First-principles data

An isolated sheet of CeH2P2O6 (space group P-3m1) (2L) was studied in rVV10, where its electron affinity (EA) equals 5.40 eV. Within r2SCAN+D3(BJ)-ATM+SOC, an isolated sheet of Mo3S2Se3Te (space group Cm) (2L) (remark: doubtful) is found to have an electron affinity (EA) of 3.66 eV. Within DFT (r2SCAN), Pb3Sn2S2Te3(010) (space group Cm) (t_film = 4.4 Å) is found to have an electron affinity (EA) of 3.34 eV. The (010) surface of Mg2ZnTe3 (space group Cc) (20.1 Å film) was studied in rev-vdW-DF2, where its electron affinity (EA) equals 3.82 eV. Within N12-SX, RbGaP(010) (space group C2/m) (t_film = 5.9 Å) is found to have an electron affinity (EA) of 1.85 eV. The (010) surface of Ga2Al2NP3 (space group Cm) (7.3 Å film) was studied in DFT (r2SCAN), where its electron affinity (EA) equals 3.83 eV. InGa2Al3P6(100) (space group C2) (t_film = 5.9 Å) was studied in DFT (r2SCAN), where its electron affinity (EA) equals 4.98 eV. The (010) surface of MgVO3 (space group Cmcm) (5.1 Å film) was studied in DFT-PBEsol, where its electron affinity (EA) equals 3.54 eV. Within HISS, the (010) surface of Ag2In2GeO6 (space group C2/m) (9.5 Å film) is found to have an electron affinity (EA) of 3.24 eV. Within DFT-PBEsol, a (11-20) slab of ordered Ga0.25Al0.75P0.75As0.25 (approximately 10 Å thick, indexed in the ordered unit cell, with N on the outermost As sites) is found to have an electron affinity (EA) of 3.82 eV. Within WC, RbKCdO2(110) (space group I4mm) (t_film = 8.5 Å) is found to have an electron affinity (EA) of 1.88 eV. The (100) surface of RbICl (space group P-1) (13.7 Å film) was studied in DFT (r2SCAN), where its electron affinity (EA) equals 3.38 eV. Within DFT-PBEsol, the (10-10) surface of CaPb2Te3 (space group P-3m1) (11.8 Å film) is found to have an electron affinity (EA) of 4.03 eV. Within r2SCAN+D3(BJ), a sheet of Li2ThBr6 (space group P-31m) (2 layers) is found to have an electron affinity (EA) of 3.34 eV. ordered Cd0.5Zn0.5Se(100) (space group Pmn21) (t_film = 6.2 Å) was studied in DFT-PBEsol, where its electron affinity (EA) equals 3.90 eV. Cs2IrClBr5(100) (space group I4mm) (t_film = 11.0 Å) was studied in r2SCAN+D3(BJ)-ATM, where its electron affinity (EA) equals 6.02 eV.